Simulation summary

| formula | space group | system | experimental value | functional | remark | calculated VBM–CBM gap [eV] |
|---|---|---|---|---|---|---|
| Pb2ZrTiN4 | P4mm, No. 99 | - | - | M05-2X | - | 3.62 |
| C10H14O4Pt | P-1, No. 2 | at a pressure of 3 GPa | - | DFT-HSE06 | - | 3.22 |
| NbSe | P63/mmc | - | - | r2SCAN+rVV10 | - | 0.00 |
| LiZrIrSi | F-43m, No. 216 | in the LiTiIrSi lattice | - | r2SCANh | - | 2.12 |
| In2ZrCl6 | P-31m, No. 162 | at a pressure of 4.5 GPa | - | DFT-HSE06 | - | 1.96 |
| Fe4IrPdGe2 | P-4m2, No. 115 | - | - | HISS | - | 0.00 |
| Pb2HgZn2Se5 | R3m, No. 160 | - | - | DFT-r2SCAN | doubtful: the gap is so narrow that the bands may be crossed or inverted | 0.14 |
| Pb4P5N3 | R3, No. 146 | - | - | DFT (LDA) | - | 0.00 |
| PuZn2 | P6/mmm, No. 191 | - | - | WC | - | 0.00 |
| La2AuHgSi2 | P-6m2, No. 187 | - | - | HSE12s | - | 0.00 |
| BaTaSbO6 | P312 | - | - | MS2 | - | 3.23 |
| ordered InAs0.4Sb0.6 | R3m, No. 160 | in the Ga5As2Sb3 lattice | unstrained InAs0.4Sb0.6 (alloy, F-43m): optical gap 0.1 eV (298 K, approximate composition of gap minimum; may be raised by Moss-Burstein shift, optical absorption) | DFT-r2SCAN | doubtful: the gap is so narrow that the bands may be crossed or inverted | 0.08 |
| ScAl3BN5 | R3m, No. 160 | - | - | DFT-PBEsol | - | 2.85 |
| YAg2Ga2 | I4/mmm | at 5 GPa | - | DFT-HSE06 | - | 0.00 |
| Sn3Cd2SeTe4 | R3m | - | - | DFT-HSE06 | - | 0.00 |
| RuTiTaO6 | P42nm | -1% biaxial strain in the (001) plane | - | DFT-HSE06 | - | 1.69 |
| C2ClNO | P-1, No. 2 | at a pressure of 1.5 GPa | - | HSE06+D3 | - | 4.88 |
| CSi4 | I4_1/amd, No. 141 | - | Si0.8C0.2 (alloy, amorphous): band gap 2.0 eV (film, plasma-deposited from SiH4 and C2H4) | DFT-HSE06 | - | 0.00 |
| CsNa2P | Fm-3m, No. 225 | - | - | GW (G0W0@PBE) | - | 1.74 |
| SiTe2 | P6_3/mmc, No. 194 | - | - | HISS | - | 0.00 |
| C10H24Cu2N4O8 | P-1, No. 2 | at a pressure of 8 GPa | - | HSE06+D3(BJ) | not the ground state | 3.41 |
| Pb2Zn2SeTe3 | Pmm2 | - | - | DFT-HSE06 | - | 0.00 |
| Ti2Te3 | R-3 | +3% biaxial strain in the (10-10) plane | - | LDA (VWN) | - | 0.00 |
| PdAgCuS4 | Imma, No. 74 | at a pressure of 3 GPa | - | DFT-HSE06 | - | 0.00 |
| CsMnBr3 | P6_3/mmc, No. 194 | under biaxial strain of +2% in the (0001) plane, other dimensions fixed | - | DFT-HSE06 | not the ground state | 3.62 |
| TaNbNiAl | F-43m, No. 216 | in the TaMoNiAl lattice | - | WC | - | 0.00 |
| Al5Sb3Te3 | Pmm2, No. 25 | - | - | TASK | - | 1.98 |
| YGaI2Cl2 | P-1, No. 2 | under biaxial strain of +2% in the (001) plane, other dimensions fixed | - | DFT-HSE06 | - | 2.66 |
| Ta3ReS6Se2 | Imm2, No. 44 | +3% biaxial strain parallel to (010) | - | HSE06+D3(BJ) | - | 0.00 |
| PbMgS2 | P3m1 | at 2 GPa | - | HSE06@PBE | - | 1.71 |
| MnPt4CoNi3 | Imm2, No. 44 | under biaxial strain of +3% in the (001) plane, other dimensions fixed | - | DFT-r2SCAN | - | 0.00 |
| Ge9C7 | P3m1, No. 156 | - | - | DFT-HSE06 | - | 0.00 |